According to PBEsol on HSE06 geometries, an O vacancy (charge 0; 3.0 Å into the amorphous SiO2 from the interface; nearest its centre are Si at 1.4 Å, Si at 1.4 Å and O at 2.3 Å) in a stack of layer of (100)-oriented o-Hf$_{0.5}$Zr$_{0.5}$O$_{2}$ with an amorphous SiO$_{2}$ underlayer (remark: atoms' shifts narrowly missed their lab check; one small model of the interface; the alloy is an ordered stand-in) has an initial-state shift in the 2p binding energy of one silicon atom caused by the defect centered 3.6 Å away of 0.02 eV and an initial-state shift in the 1s binding energy of one oxygen atom caused by the defect centered 3.7 Å away of -0.06 eV.
At the PBEsol on HSE06 geometries level, an O vacancy with added H (charge -1; 1.6 Å into the amorphous SiO2 from the interface at the Si face (0001) of 4H-SiC; nearest its centre are Si at 0.6 Å, O at 1.5 Å and O at 1.5 Å) in a stack of nitrided SiO$_{2}$ on the (0001) and (000-1) faces of 4H-SiC (remark: atoms' shifts narrowly missed their lab check; one small model of the interface; a lower structure may be missing) shows an initial-state shift in the 2p binding energy of one silicon atom caused by the defect centered 0.6 Å away of -0.91 eV, an initial-state ΔBE(O 1s) due to the defect (single atom, lower ΔBE of 2 site types 1.5 Å from defect center) of -0.59 eV, a defect-induced ΔE$_{B}$(O 1s) (initial state, one atom 1.5 Å from the defect center, higher of 2 distinct values there) of -0.48 eV, an initial-state shift in the 1s binding energy of one nitrogen atom caused by the defect centered 1.8 Å away of -0.48 eV, an initial-state shift in the 2p binding energy of one silicon atom caused by the defect centered 2.8 Å away of -0.56 eV and an initial-state ΔBE(Si 2p) due to the defect (single atom, lower ΔBE of 2 site types 3.0 Å from defect center) of -1.92 eV.
At the PBEsol on HSE06 geometries level, interstitial H (charge +1; 1.3 Å into the Si from the interface; nearest its centre are H at 0.0 Å, Si at 1.6 Å and Si at 1.6 Å) in a stack of Si$_{4}$O$_{5}$N$_{2}$/Si(001) (remark: atoms' shifts narrowly missed their lab check; one small model of the interface) shows an initial-state shift in the 2p binding energy of one silicon atom caused by the defect centered 4.2 Å away of 0.32 eV and an initial-state shift in the 1s binding energy of one oxygen atom caused by the defect centered 4.2 Å away of 0.37 eV.
At the PBEsol on HSE06 geometries level, a Si dangling bond (backed by three Si, a centre of the Pb family) (charge +1; 1.5 Å into the Si from the interface; nearest its centre are Si at 0.0 Å, Si at 2.3 Å and Si at 2.3 Å) in a stack of SiO$_{2}$/Si(111) (remark: atoms' shifts narrowly missed their lab check; one small model of the interface) shows an initial-state shift in the 2p binding energy of one silicon atom caused by the defect centered 0.0 Å away of 1.45 eV, an initial-state ΔBE(Si 2p) due to the defect (single atom, lower ΔBE of 2 site types 2.3 Å from defect center) of 0.55 eV, an average initial-state Si 2p BE shift due to the defect for the 2 atoms in the higher-valued of 2 groups 2.3 Å from its center of 0.62 eV, an initial-state contribution to the defect-induced Si 2p binding-energy shift ΔE$_{B}$, averaged over 2 atoms at a distance of 3.4 Å from the defect center of 0.49 eV, an initial-state shift in the 2p binding energy of one silicon atom caused by the defect centered 3.6 Å away of 0.45 eV and an initial-state contribution to the defect-induced Si 2p binding-energy shift ΔE$_{B}$, averaged over 2 atoms at a distance of 3.8 Å from the defect center of 0.38 eV.
According to PBEsol on HSE06 geometries, an O vacancy (charge +2; 0.2 Å into the amorphous SiO2 from the interface; nearest its centre are Si at 1.6 Å, O at 1.8 Å and O at 1.8 Å) in a stack of SiO$_{2}$ with an underlying Si$_{3}$N$_{4}$ layer (remark: atoms' shifts narrowly missed their lab check; one small model of the interface; the defect has rebonded away from its first site) has an initial-state shift in the 2p binding energy of one silicon atom caused by the defect centered 1.6 Å away of 1.77 eV, an initial-state ΔBE(O 1s) due to the defect (single atom, lower ΔBE of 2 site types 1.8 Å from defect center) of 1.20 eV, a defect-induced ΔE$_{B}$(O 1s) (initial state, one atom 1.8 Å from the defect center, higher of 2 distinct values there) of 1.68 eV, an initial-state shift in the 1s binding energy of one oxygen atom caused by the defect centered 2.2 Å away of 1.76 eV, an initial-state shift in the 2p binding energy of one silicon atom caused by the defect centered 2.5 Å away of 1.98 eV and an initial-state shift in the 1s binding energy of one nitrogen atom caused by the defect centered 2.7 Å away of 1.27 eV.
According to PBEsol on HSE06 geometries, interstitial H (charge +1; 4.1 Å into the amorphous SiO2 from the interface; nearest its centre are H at 0.0 Å, O at 1.0 Å and O at 1.5 Å) in a stack of amorphous InGaZnO$_{4}$ capped with amorphous SiO$_{2}$ (remark: atoms' shifts narrowly missed their lab check; one small model of the interface) has an initial-state ΔBE(Si 2p) due to the defect (single atom, lower ΔBE of 2 site types 2.5 Å from defect center) of 0.94 eV, a defect-induced ΔE$_{B}$(Si 2p) (initial state, one atom 2.5 Å from the defect center, higher of 2 distinct values there) of 1.15 eV, an initial-state shift in the 1s binding energy of one oxygen atom caused by the defect centered 2.8 Å away of 0.82 eV, an initial-state shift in the 1s binding energy of one oxygen atom caused by the defect centered 3.2 Å away of 0.78 eV, an initial-state ΔBE(O 1s) due to the defect (single atom, lower ΔBE of 2 site types 3.3 Å from defect center) of 0.67 eV and a defect-induced ΔE$_{B}$(O 1s) (initial state, one atom 3.3 Å from the defect center, higher of 2 distinct values there) of 0.80 eV.
At the PBEsol on HSE06 geometries level, a Si dangling bond (backed by three Si) (charge 0; spin moment 1 μB; 0.5 Å into the Si from the Si/SiO2 interface at the channel's upper face; nearest its centre are Si at 0.0 Å, Si at 2.4 Å and Si at 2.4 Å) in a stack of Al2O3/SiO2 on Si(001) (remark: atoms' shifts narrowly missed their lab check; one small model of the interface) shows an initial-state shift in the 2p binding energy of one silicon atom caused by the defect centered 3.8 Å away of 0.00 eV, an initial-state shift in the 2p binding energy of one silicon atom caused by the defect centered 4.0 Å away of 0.00 eV, an initial-state shift in the 1s binding energy of one oxygen atom caused by the defect centered 4.0 Å away of -0.02 eV, an initial-state shift in the 2p binding energy of one silicon atom caused by the defect centered 4.1 Å away of 0.00 eV, an initial-state shift in the 1s binding energy of one oxygen atom caused by the defect centered 4.1 Å away of 0.00 eV and an initial-state contribution to the defect-induced Si 2p binding-energy shift ΔE$_{B}$, averaged over 3 atoms at a distance of 4.2 Å from the defect center of 0.00 eV.
At the PBEsol on HSE06 geometries level, a Ge vacancy (charge -1; spin moment 1 μB; 6.3 Å into the Si0.75Ge0.25 from the interface; nearest its centre are Si at 1.7 Å, Si at 2.0 Å and Ge at 2.0 Å) in a stack of Si$_{0.75}$Ge$_{0.25}$(001)/SiO$_{2}$ heterostructure with the Si$_{0.75}$Ge$_{0.25}$ epitaxially strained to Si (remark: atoms' shifts narrowly missed their lab check; one small model of the interface; the alloy is an ordered stand-in) shows a defect-induced chemical shift of the silicon 2p binding energy (initial state, one atom, 3rd highest value among 4 environments at 3.9 Å from the defect centre) of -0.41 eV, an initial-state Si 2p core-level binding-energy shift from the defect, 2-atom mean at 3.9 Å from the defect's centre, sort ranked 2nd highest in value of 4 there of -0.34 eV, a defect-induced chemical shift of the silicon 2p binding energy (initial state, one atom, highest value among 4 environments at 3.9 Å from the defect centre) of -0.21 eV and an initial-state shift in the 2p binding energy of one silicon atom caused by the defect centered 4.4 Å away of -0.30 eV.
At the PBEsol on HSE06 geometries level, a regular Si atom (as a self-trapping site) (charge -2; 1.4 Å into the amorphous SiO2 from the interface; nearest its centre are Si at 0.0 Å, O at 1.7 Å and O at 1.7 Å) in a stack of m-HfO$_{2}$(001) on a-SiO$_{2}$ (remark: atoms' shifts narrowly missed their lab check; one small model of the interface; atoms move off their sites) shows an initial-state shift in the 2p binding energy of one silicon atom caused by the defect centered 0.0 Å away of -1.69 eV, an initial-state ΔBE(O 1s) due to the defect (single atom, lower ΔBE of 2 site types 1.7 Å from defect center) of -1.31 eV, a defect-induced ΔE$_{B}$(O 1s) (initial state, one atom 1.7 Å from the defect center, higher of 2 distinct values there) of -0.92 eV, an initial-state shift in the 1s binding energy of one oxygen atom caused by the defect centered 1.9 Å away of -0.04 eV, an initial-state ΔBE(Si 2p) due to the defect (single atom, lower ΔBE of 2 site types 3.1 Å from defect center) of -0.98 eV and a defect-induced ΔE$_{B}$(Si 2p) (initial state, one atom 3.1 Å from the defect center, higher of 2 distinct values there) of -0.92 eV.
At the PBEsol on HSE06 geometries level, a Ge vacancy (charge -2; 0.7 Å into the Si0.5Ge0.5 from the interface; nearest its centre are Si at 1.0 Å, Si at 2.1 Å and Si at 2.1 Å) in a stack of pseudomorphic Si0.5Ge0.5 on Si(001) (remark: atoms' shifts narrowly missed their lab check; one small model of the interface) shows an initial-state shift in the 2p binding energy of one silicon atom caused by the defect centered 4.4 Å away of -0.34 eV.
According to PBEsol on HSE06 geometries, an N vacancy (charge +3; 1.2 Å into the amorphous Si3N4 from the interface at the metal face (0001) of Al0.25Ga0.75N; nearest its centre are Si at 2.1 Å, Ga at 2.3 Å and N at 2.5 Å) in a stack of Si$_{3}$N$_{4}$ on the polar planes of Al$_{0.25}$Ga$_{0.75}$N (remark: atoms' shifts narrowly missed their lab check; one small model of the interface) has an initial-state shift in the 2p binding energy of one silicon atom caused by the defect centered 2.1 Å away of 1.94 eV, an initial-state shift in the 2p binding energy of one gallium atom caused by the defect centered 2.3 Å away of 1.95 eV, an initial-state shift in the 1s binding energy of one nitrogen atom caused by the defect centered 2.5 Å away of 2.10 eV, an initial-state shift in the 1s binding energy of one nitrogen atom caused by the defect centered 2.6 Å away of 2.00 eV, an initial-state shift in the 2p binding energy of one silicon atom caused by the defect centered 2.9 Å away of 1.98 eV and an initial-state ΔBE(N 1s) due to the defect (single atom, lower ΔBE of 2 site types 2.9 Å from defect center) of 1.20 eV.